First-principles data

1. solid Ti(C11H19NSi)Cl2 (C11H19NSi has SMILES CC(C)(C)[N-][Si](C)(C)c1ccc[cH-]1), crystalline molecular solid, P-1, 2 formula units per primitive unit cell, crystallographic disorder removed in the model: rev-vdW-DF2 mean Ti-Cl bond length 2.277 Å, mean Ti-N bond length 1.920 Å, mean Ti-C bond length 2.363 Å, shortest intermolecular Cl-H contact 2.71 Å, shortest intermolecular C-C contact 3.36 Å, shortest intermolecular H-H contact 2.23 Å